Calculated properties

## Zr-for-Al substitution at the Σ5 (210)[001] symmetric tilt grain boundary in NiAl of CsCl type, substituting on the most compressed Al site, one solute atom per 0.73 nm²
r2SCAN results
remark: not checked against measurements
ΔE_seg from a substitutional site in bulk NiAl (negative = attractive): -0.04 eV